First-principles data

With HSE06 (relaxed in HSE06) + transition-state theory with r2SCAN prefactors, we obtain for an O vacancy holding one H in amorphous In-Ga-Zn oxide (In:Ga:Zn = 3:1:2) (mean over sites) (remark: a learned potential made the glass; not checked against measurements; in r2SCAN it would probably ionise first at some sites) a log10 k_hop(100 °C) in s⁻¹, minimum-E_a H migration between metal cations, defect charge +1 of -7.9, a log10 k_hop(250 °C) in s⁻¹, minimum-E_a H migration between metal cations, defect charge +1 of -2.0 and a log10 k_hop(400 °C) in s⁻¹, minimum-E_a H migration between metal cations, defect charge +1 of 1.2.